With HISS, we obtain for oxygen interstitial (O_i) in amorphous InGaZnO₄ (at a site where it rests at charge 0 as a peroxide ion, with O bonded to In at 2.15 Å, Ga at 2.20 Å, In at 2.30 Å, and O bonded to Ga at 1.95 Å, Zn at 2.13 Å) (remark: a learned potential made the glass; not checked against measurements, and a related check on crystals missed; a single hole may be bound too weakly; one site in one model; includes a lasting rearrangement of the glass) an effective correlation energy U of -2.04 eV.